Calculations on Bi2Te3 [R-3m] (+1.2% biaxial strain in the (0001) plane) with PBE+D3(BJ) yield a (0001) out-of-plane strain of -1.324 %.

Calculations on ordered Ta0.5Nb0.5N [P-6m2] (under biaxial strain of -1.5% in the (0001) plane) with GGA-PBEsol yield a (0001) out-of-plane strain of 0.851 %.

Calculations on PbSiGe2 [P3m1] (under biaxial strain of -0.8% in the (0001) plane) with GGA-PBE yield a (0001) out-of-plane strain of 0.532 %.

With PBE+D3(BJ), we obtain for ε-indium monoselenide [P-6m2] (under biaxial strain of -0.8% in the (0001) plane) a (0001) out-of-plane strain of 0.625 %.

Calculations on GaAlO3 [R3c] (under biaxial strain of -1.2% in the (0001) plane) with GGA-PBEsol yield a (0001) out-of-plane strain of 0.765 %.

With GGA-PBEsol, we obtain for TiNb3Al2C2 [P3m1] (under biaxial strain of -1.2% in the (0001) plane) a (0001) out-of-plane strain of 0.835 %.

Calculations on ScAuSi [P-6m2] (under biaxial strain of -0.5% in the (0001) plane) with r²SCAN yield a (0001) out-of-plane strain of 0.389 %.

Calculations on Ca2LaFeO6 [R-3] (-1.2% biaxial strain in the (0001) plane) with GGA-PBE yield a (0001) out-of-plane strain of 0.833 %.

With GGA-PBEsol, we obtain for ScIn3O6 [R3] (under biaxial strain of +3% in the (0001) plane) a (0001) out-of-plane strain of -3.022 %.

With GGA-PBE, we obtain for ScIn2GaO6 [R3] (+1.2% biaxial strain in the (0001) plane) a (0001) out-of-plane strain of -1.065 %.

With GGA-PBEsol, we obtain for In2Ga3P5 [R3m] (-0.75% biaxial strain in the (0001) plane) a (0001) out-of-plane strain of 0.395 %.

Calculations on ordered Sn0.0625Ge0.1875Si0.75 [R3m] (under biaxial strain of -1.5% in the (0001) plane) with r²SCAN yield a (0001) out-of-plane strain of 0.623 %.